At the rev-vdW-DF2 level, TiPt2S4Te2 (C2/m) shows a formation energy of -0.57 eV/atom. At the HSE level, Rb2MgGeS4 (I-42m) shows a formation energy of -1.11 eV/atom. At the OFR2 level, V2TaTiC4 (No. 12) (remark: doubtful: it includes the strain energy of another functional's geometry) shows a formation energy of -0.74 eV/atom. According to r²SCAN, Ga2Mo5C3 (No. 166) has a formation energy of -0.10 eV/atom.